Computed values

Compound  Symmetry  Case  Theory  Remark  Result
ScAg5  P4/mmm  -  HSE06 hybrid DFT  -  density of states within about 0.4 eV of the Fermi energy 0.346 states/eV per atom
orthorhombic B6 Ca1 W2  Immm  N_i (q = 0) center, calculated in a cell of 27 atoms  vdW-DF3-opt2  -  density of states within about 0.4 eV of the Fermi energy 0.267 states/eV per atom
orthorhombic Cu5 Mn1 Pt2  Pbam  -  BEEF-vdW  -  density of states within about 0.4 eV of the Fermi energy 0.335 states/eV per atom; highest spin moment of any atom 3.761 μB
Cu3SbS4  Pmn21  Pb substituting for Cu (site 1 of 2), 1 in 12  DFT-LDA  -  density of states within about 0.4 eV of the Fermi energy 0.387 states/eV per atom
tetragonal Al2 Mo1 Rh3  P4/mmm  -  r2SCAN+rVV10  -  density of states within about 0.4 eV of the Fermi energy 0.410 states/eV per atom
LaMo2Si2C  P4/mmm  N substituting for C, 25% N  HSE06 hybrid DFT  -  density of states within about 0.4 eV of the Fermi energy 0.346 states/eV per atom
orthorhombic In3 Ni5 Rh1 Sn3  Pmm2  V_In (q = 0) center (next to 3 In and 6 Ni), calculated in a cell of 24 atoms  HISS  -  density of states within about 0.4 eV of the Fermi energy 0.368 states/eV per atom
tetragonal Ba1 Co2 O5 Y1  P4/mmm  V_Ba (q = 0) center, calculated in a cell of 36 atoms  DFT (PBEsol)  -  density of states within about 0.4 eV of the Fermi energy 0.706 states/eV per atom; spin polarization near the Fermi level -46.75 %; net spin magnetic moment per cell 9.395 μB; highest spin moment of any atom 0.977 μB
tetragonal Ca2 Pt1 Sr1 Y1  P4/mmm  V_Sr (q = 0) center, calculated in a cell of 30 atoms  DFT (PBEsol)  -  density of states within about 0.4 eV of the Fermi energy 0.780 states/eV per atom
rhombohedral Al1 Cu2 Ir1 Sc4  R-3m  Ta_Sc center (next to 3 Al, 4 Cu, 1 Ir and 6 Sc), on 1 of 16 sublattice sites  optB88-vdW  -  density of states within about 0.4 eV of the Fermi energy 0.633 states/eV per atom
cubic Ge6 Ir7 Sc4  Im-3m  Ag_Ir center (6-fold site), 14.3% Ag doping  r2SCAN meta-GGA  -  density of states within about 0.4 eV of the Fermi energy 0.393 states/eV per atom
rhombohedral C4 Hf2 Ti1 W1  R3m  V_C (q = 0) center (next to 3 Hf and 3 Ti), calculated in a cell of 32 atoms  v2-sregTM  -  density of states within about 0.4 eV of the Fermi energy 0.269 states/eV per atom
tetragonal Ag1 Rh2 Si1  P4/mmm  Ga_Si center, on 1 of 8 sublattice sites  r2SCAN+D3(BJ)  -  density of states within about 0.4 eV of the Fermi energy 0.461 states/eV per atom
tetragonal C1 Co1 Mg1 Y2  P4/mmm  Pd_Co center, 16.7% Pd doping  vdW-DF3-opt2  -  density of states within about 0.4 eV of the Fermi energy 0.625 states/eV per atom
trigonal Co2 Ir1  P-3m1  -  HSE06 hybrid DFT  not the ground state  density of states within about 0.4 eV of the Fermi energy 0.417 states/eV per atom; spin polarization near the Fermi level -12.85 %; highest spin moment of any atom 2.355 μB
TaNbMo4P6  P-6m2  neutral Mo-on-Ta antisite, 48-atom cell  r2SCAN+SOC  -  density of states within about 0.4 eV of the Fermi energy 0.418 states/eV per atom
tetragonal Ag3 Al4 Ba2 In1  P-4m2  V_Ba (q = 0) center, calculated in a cell of 30 atoms  DFT (PBEsol)  -  density of states within about 0.4 eV of the Fermi energy 0.555 states/eV per atom
triclinic Au5 Ir1  P-1  -  DFT (PBEsol)  -  density of states within about 0.4 eV of the Fermi energy 0.550 states/eV per atom; spin polarization near the Fermi level -1.70 %
cubic Al2 Cu1 Ni1  Fm-3m  -  HSE06 hybrid DFT  -  density of states within about 0.4 eV of the Fermi energy 0.175 states/eV per atom
rhombohedral Hf3 N7 Ti4  R3m  O_N center (site 1 of 7), 4.76% O doping  r2SCAN+SOC  -  density of states within about 0.4 eV of the Fermi energy 0.382 states/eV per atom
rhombohedral Hf1 Nb2 Ta2  R-3m  Ta_Hf (q = 0) center, calculated in a cell of 35 atoms  HSEsol  -  density of states within about 0.4 eV of the Fermi energy 1.094 states/eV per atom
rhombohedral C2 Hf3 N5 Ti4  R3m  Zr_Hf center (site 2 of 3), 16.7% Zr doping  r2SCAN+SOC  -  density of states within about 0.4 eV of the Fermi energy 0.330 states/eV per atom
cubic Al4 Pt3 Rh1  Im-3m  -  HSE06 hybrid DFT  -  density of states within about 0.4 eV of the Fermi energy 0.357 states/eV per atom
NiAs-type ScTe  -  W_Sc center, 12.5% W doping  r2SCAN meta-GGA  -  density of states within about 0.4 eV of the Fermi energy 0.670 states/eV per atom